With harmonic transition-state theory on optB88-vdW//rev-vdW-DF2, we obtain for the reaction CN* → C* + N* on Ir(111) precovered with 7.8 CH per nm² (A = 1.03 nm²) (remark: the same calculation in rev-vdW-DF2 missed its lab check on clean surfaces' barriers; the barrier may be too high, as the path starts above the reactants' lowest state) a log10 of the forward rate constant in s⁻¹ (200 °C) of -21.8, a log10 of the forward rate constant in s⁻¹ (300 °C) of -15.9, a log10 of the forward rate constant in s⁻¹ (400 °C) of -11.7 and a log10 of the backward rate constant in s⁻¹ (300 °C, per site at unit coverages) of -2.7.
Calculations on CO_ad → Cad + O_ad on Al/Co-terminated CoAl(110) with RPBE//rev-vdW-DF2 (remark: not checked against measurements) yield a reaction energy (each species adsorbed separately) of 0.87 eV.
Calculations on an O atom (of a hydroxyl; neighbours Ga at 1.87 Å (which has 4 O), Zn at 2.01 Å (4 O); H at 0.969 Å; 0.97 Å from the defect) at interstitial H (charge -1; as a hydroxyl; nearest metals Ga at 2.4 Å, Zn at 2.5 Å, Zn at 2.9 Å, Zn at 2.9 Å and Ga at 3.1 Å) in amorphous InGaZnO₄ quenched at 3 K/ps with r2SCAN ΔSCF (remark: a learned potential made the glass; metals trap two of the electrons, and in HSE06 such forms are almost never as stable as charge +1; without the cell's charged background, about 0.2 eV higher per unit of positive charge) yield a core-level O 1s binding-energy shift (relative to its element's mean in the defect-free film) of 1.79 eV.
Calculations on the reaction Mo((CH3)3CN)2(N(CH3)2)2* → Mo((CH3)3CN)(N(CH3)2)2* + (CH3)3CN* on Mo(110) precovered with 9.1 O per nm² (A = 1.75 nm²) with harmonic transition-state theory on r2SCAN+rVV10//rev-vdW-DF2 (remark: the same calculation in rev-vdW-DF2 missed its lab check on clean surfaces' barriers) yield a log10 of the backward rate constant in s⁻¹ (300 °C, per site at unit coverages) of -13.9 and a log10 of the reaction probability per collision from the gas (300 °C, if the layer doesn't block it) of 0.0.
With ωB97M-V//ωB97X-D3(BJ), we obtain for the PbH₃⁺ + H + 2e⁻ channel in electron ionization of gaseous PbH₄ (remark: not checked against measurements) a thermochemical threshold energy at 0 K of 10.27 eV.
With r2SCAN+rVV10, we obtain for the reaction Hf(NEtMe)4 → HfC12H32N4(H)* (in which the surface's O-H bond parts, with what it took from the surface in brackets; Hf(NEtMe)4 = tetrakis(ethylmethylamido)hafnium) at a full inhibitor layer of butylphosphonic acid (bound by BuPO3H2 + OH* → PC4H10O3* + H2O; 3.3 per nm²) on amorphous HfO₂ surface with an OH density of 6.7 nm⁻² (supercell area of 1.19 nm²) (remark: not checked against measurements; an unconfirmed saddle; one patch of a glass that a learned potential made) a transition-state energy (relative to the separated reactants) of 0.77 eV, an activation barrier (from the adsorbed state) of 1.57 eV and a shift of the transition-state energy by the inhibitor (inhibited less uninhibited surface, each at its best site) of 2.39 eV.
With RPBE//rev-vdW-DF2, we obtain for the reaction CHNH* → CH* + NH* on W(110) an activation barrier from the adsorbed reactant of 0.53 eV.
With ωB97M-V//ωB97X-D3(BJ), we obtain for gaseous GaHBr⁻ (anion of: bromohydridogallium) a ground-state spin multiplicity of 1.
Calculations on a Ga atom (bonded to 5 O; 3.54 Å from the defect) at an O vacancy holding one H (charge -1; as H on metal; the missing O was bonded to 2 Ga and 1 Zn; nearest metals Ga at 1.3 Å, Ga at 2.0 Å, Zn at 2.1 Å, Ga at 3.1 Å and Ga at 3.3 Å) in amorphous Ga-Zn mixed oxide with a molar Ga-to-Zn ratio of 2:1 with r²SCAN (remark: such values missed their lab check; a learned potential made the glass; metals trap two of the electrons, and in HSE06 such forms are almost never as stable as charge +1) yield a quadrupole coupling C_Q of ⁷¹Ga of -6.2 MHz and a field-gradient asymmetry η of 0.35.
With HSE06 on r2SCAN+rVV10 geometries, we obtain for a vertical stack of 4 WSe₂ monolayers arranged as AbA CaC AbA BaB (stacking written from the bottom layer up, anion sites capitalized) (remark: not checked against measurements) a calculated band gap of 1.68 eV.
With dielectric-dependent range-separated hybrid r2SCAN, we obtain for Cd on B's site in free-standing monolayer h-BN (remark: the electrons may not be bound; the conduction band edge is a weakly bound state; such values missed their lab check) a transition level below conduction band (-1/-2) of 0.00 eV.
With r²SCAN, we obtain for wurtzite-structure Al₀.₆₇Sc₀.₃₃N with 16.7% of its cation sites occupied by B ((0001) film, -1% biaxial strain, Al₂₄Sc₁₆B₈N₄₈ SQS cell, homogeneous polarization switching via the h-BN-like structure) (remark: the same calculation in r2SCAN+rVV10 missed its lab check; real films switch at far lower fields) an intrinsic coercive field from the path's steepest slope (forward) of 37.2 MV/cm and an intrinsic coercive field from the path's steepest slope (backward) of 25.0 MV/cm.
With r2SCAN+rVV10, we obtain for gadolinium-doped ZrO₂ in the polar Pca2_1 phase, Gd on 6.25% of cation sites with compensating V_O on 1.56% of O sites ((111) film, -2% biaxial strain, Zr₃₀Gd₂O₆₃ SQS cell, homogeneous polarization switching with polar and spacer layers interchanged) (remark: the polar phase is strongly distorted) a mean travel of the anions relative to the cations of 0.467 Å and an effective charge of an anion over its travel of -2.00 e.
With r2SCAN-D4//ωB97X-D3(BJ), we obtain for the process MgClI(g) + e⁻ → MgCl(g) + I⁺(g) + 2e⁻ (remark: not checked against measurements) a thermochemical threshold energy at 0 K of 13.73 eV.
With HSE, we obtain for a Tc(Si) center in diamond cubic silicon (charge 0, spin 1/2, about D2d symmetry, nucleus: Si with 3 Si at 2.36 Å and 1 Tc at 2.37 Å, 2.37 Å from the atom with the most spin, mean of 4 alike) (remark: the isotropic part lacks core polarization) an isotropic ²⁹Si hyperfine coupling a of 40.6 MHz and an axial ²⁹Si hyperfine coupling b (A∥ = a + 2b) of 2.26 MHz.
Calculations on the Oᵢ–Oᵢ pair in 4H-silicon carbide (4H polytype, charge -1, spin 1/2, about C1 symmetry, nucleus: Si with 1 O at 1.81 Å and 4 C at 1.90 to 2.00 Å, 2.0 Å from the atom with the most spin) with HSE (remark: this charge is never the stable one; the isotropic part lacks core polarization) yield an isotropic ²⁹Si hyperfine coupling a of 11.4 MHz and an axial ²⁹Si hyperfine coupling b (A∥ = a + 2b) of -2.89 MHz.
Calculations on an In atom (bonded to 6 O at 2.11 to 2.39 Å) in amorphous mixed oxide of indium, gallium and zinc in the atomic proportions 3:2:1 (non-defective cell, melt-quench realization 2) with HSE06 on r2SCAN geometries (remark: such values missed their lab check, which had only other elements; a learned potential made the glass) yield a quadrupole coupling C_Q of ¹¹⁵In of -164 MHz.
Calculations on the reaction Si-O + HBr → Si-Br + H-O of one molecule with one Si-O bond in glassy SiO₂ (attack on the Si of an SiO4 unit at one 1.64 Å bond chosen for a low saddle point, leaving O shared by 2 Si with a bridging angle of 128°) with r2SCAN on r2SCAN+rVV10 geometries (remark: not checked against measurements; a learned potential made the glass) yield an energy of the molecule beside the bond before it reacts (relative to the free gas and the empty glass) of -0.01 eV.
With r²SCAN, we obtain for N on O's site in amorphous In-Ga oxide (In:Ga = 1:1) (at an O site originally bonded to In at 2.05 Å, In at 2.06 Å, In at 2.09 Å) (remark: a learned potential made the glass; not checked against measurements, and a related check on crystals missed; one site in one model) a reaction energy of filling the O vacancy (negative if favourable) (from ½N2, charge 0 when empty and -1 when filled, Fermi level at the conduction band minimum) of 1.22 eV and a reaction energy of filling the O vacancy (negative if favourable) (from ½N2, charge +2 when empty and -1 when filled, Fermi level at the conduction band minimum) of 0.57 eV.
With optB88-vdW//rev-vdW-DF2, we obtain for the reaction Ti(CH3)(Cp)* → Ti(CH3)* + (Cp)* on Si-terminated C54-TiSi2(111) (remark: the same calculation in rev-vdW-DF2 missed its lab check) an activation barrier from the adsorbed reactant of 1.37 eV.
Calculations on RuO4 adsorbed on a-Si₃N₄ with 4.3 F/nm² and 4.3 NH/nm² (supercell area of 1.16 nm²) with r2SCAN+rVV10 (remark: one patch of a glass that a learned potential made; the slab has a lower form) yield a change in the cell's dipole moment on adsorption (positive if its positive end points outward) of 0.00 e Å, a zero-point correction to the adsorption energy of 0.01 eV and a harmonic entropy of adsorption (250 °C, 1 bar) of -137 J/(mol K).
With LAK on r2SCAN geometries, we obtain for an O atom (bonded to 1 In, 1 Ga and 2 Zn; 3.16 Å from the defect) at an O vacancy holding one H (charge -1; as H on metal; the missing O was bonded to 1 In and 2 Ga; nearest metals Ga at 1.9 Å, In at 2.0 Å, Ga at 2.7 Å, Zn at 3.1 Å and Zn at 3.3 Å) in amorphous mixed oxide of indium, gallium and zinc in the atomic proportions 2:1:1 (remark: such values missed their lab check; a learned potential made the glass; it may ionize in a larger cell; metals trap two of the electrons, and in HSE06 such forms are almost never as stable as charge +1) a quadrupole coupling C_Q of ¹⁷O of 1.92 MHz.
With LDA, we obtain for a (111)-oriented SrTiO₃/SrSnO₃ perovskite superlattice (C2/m structure, 3/1 cation layers per period, no external stress, a ≤ b ≤ c in pseudocubic notation) (remark: the same calculation in r2SCAN+rVV10 missed its lab check; its symmetry isn't settled; omits the quantum motion that keeps real SrTiO3 non-polar) a soft-mode frequency along a of 144 cm-1, a soft-mode frequency along b of 95 cm-1, a soft-mode frequency along c of 95 cm-1, a soft-mode share of the ionic permittivity along a of 0.59, a soft-mode share of the ionic permittivity along b of 0.34 and a soft-mode share of the ionic permittivity along c of 0.34.
With r2SCAN+rVV10, we obtain for the reaction PH3(g) → PH2* + H* (dissociative adsorption) at the two atoms of one dimer (bare Si and bare Si) on clean Si(001)-2×1 with a single Sn atom immediately beneath the site (surface supercell of 2.36 nm²) a zero-point correction to the transition-state energy (relative to the separated reactants) of 0.00 eV and a zero-point correction to the reaction energy (from the separated reactants to the product) of 0.06 eV.